Computed values

compound & system & method & remark & result \\
\hline
Ir(C2H4)Cl2(a) → IrCl2(a) + C2H4(a) on the iridium (111) surface & - & rev-vdW-DF2 & - & breaking Ir-C bond distance at the TS 2.64 Å; magnitude of the TS imaginary frequency with the slab atoms held fixed 53 cm^-1; net Bader charge on the adsorbate in the activated complex -0.34 e; ZPE difference between transition state and initial state -0.07 eV \\
bare Al(111) & N atom (bonded to 2 C and Hf, and to Al of the surface; one of 2 alike) of intact adsorbed Hf(NMe2)4, coverage 0.91 per nm² & PBEsol ΔSCF on r2SCAN+rVV10 geometries & its lab check passed, but had no case like this & N 1s core-electron binding energy (CEBE) from E$_{F}$ on a scale anchored to one measured line 398.89 eV \\
bare W(110) & MoCl5 adsorbed on a full inhibitor layer of trichloro(propyl)silane (bound by Si(nPr)Cl3 → SiC3H7* + 3 Cl*; 1.3 per nm²), 1.48 nm² cell & transition-state theory on rev-vdW-DF2//r2SCAN+rVV10 & not checked against measurements; the inhibitors move aside, over an unknown barrier; with estimated vibrations & Arrhenius activation energy E$_{a}$,des for desorption of the intact molecule, T = 400 °C 2.79 eV; log10 of the rate coefficient for molecular desorption in s⁻¹ at 250 °C -8.2; log10 of the rate coefficient for molecular desorption in s⁻¹ at 400 °C -2.2; log10 of the rate coefficient for molecular desorption in s⁻¹ at 550 °C 1.6 \\
Ru(0001) with a quarter monolayer of atomic oxygen adsorbed at hcp hollows in a (2×2) arrangement & surface Ru atom (bonded to 2 H, O and 9 Ru; 1.1 Å below the adsorbate-free surface's top heavy atom) beside reacted SiH4 (split into SiH2 (on Ru) and 2 × H (on Ru)), adsorbate coverage of 0.99 per nm² & RPBE ΔSCF on r2SCAN+rVV10 geometries & its lab check passed, but had no case like this; other products may be lower & Ru 3d5/2 core-electron binding energy (CEBE) from E$_{F}$ on a scale anchored to one measured line 279.98 eV; Ru 3d5/2 CLS relative to the substrate component -0.02 eV \\